Simulation summary

When Sc2Se3 (Fddd) is measured, the band gap is 2.13 eV.
Task: estimate the DFT-HSE06 result for orthorhombic Sc2Se3 in Fddd.
Answer: calculated Eg 1.49 eV

Task: estimate the DFT-HSE06 result for fluorite-type AuIn2 (+0.75% uniaxial strain along [111]).
Answer: density of states within about 0.2 eV of the Fermi energy 0.304 states/eV per atom and avg. Fermi velocity vF 13.82 10⁵ m/s

Task: estimate the DFT-r2SCAN result for cubic YFe2 in Fd-3m (remark: doubtful; without LO-TO splitting).
Answer: highest phonon wavenumber at q = 0 (without LO–TO splitting) 196 1/cm

Q: What does DFT-r2SCAN give for orthorhombic BaLi2Pd in Cmcm?
A: The crystallographic density Dx is 4.201 g cm⁻³, the mean distance to the closest neighbouring atom is 2.826 angstrom, the a-axis lattice constant is 4.349 angstrom, the lattice parameter b is 11.47 angstrom, the unit cell dimension c is 8.167 angstrom and the average distance from the Li site to its 6 nearest neighbors is 2.807 angstrom.